CaInN (#129); hybrid DFT (HSE06); bulk modulus 76 GPa
MgCdZnSeS2 (C2); DFT (PBEsol); bulk modulus 61 GPa
V5Fe (#123); hybrid DFT (HSE06); bulk modulus 228 GPa
MgNiGa (I4mm); DFT (PBEsol); bulk modulus 88 GPa